1. K2NaCl3 [P-3m1], -1.2% biaxial strain in the (0001) plane: DFT-PBE lowest zone-center optical phonon frequency (negative if imaginary) 72.21 cm^-1, mean clamped-ion dielectric constant 2.377, direction-averaged n(0) 1.542, linear birefringence (e-ray index minus o-ray index) 0.006
2. HfZrSiO6 [P3m1]: DFT-r2SCAN volume 9.9 Å^3/atom
3. ferroelectric orthorhombic O2Zr, [010] axis strained uniaxially by -3%: DFT-PBE theoretical band gap 3.75 eV [measured: O2Zr (phase not stated): band gap = 5.8 eV (gate oxide)]
4. 4H-ZnS [P63mc], started as P63mc (form 2): RPBE (remark: doubtful: it includes the strain energy of another functional's geometry) ΔE relative to P63mc (form 1) 0.27 meV atom⁻¹
5. BRe3 [Cmcm, no. 63], -1.5% (001) biaxial strain, out-of-plane dimension fixed: DFT-r2SCAN nearest-neighbor distance averaged over all atoms 2.204 Å, minimum first-shell distance around B 2.190 Å, longest B–X distance (X = first-shell neighbor) 2.217 Å
6. O8Si3Sn [P2/m, no. 10], Pm ordering: DFT-PBEsol volume 8.9 Å^3/atom
7. Hf3Nb3C2N4 [Cm]: optB88-vdW volume 11.6 Å^3/atom
8. N2ScY [P4/mmm, no. 123]: DFT-HSE06 theoretical band gap 0.96 eV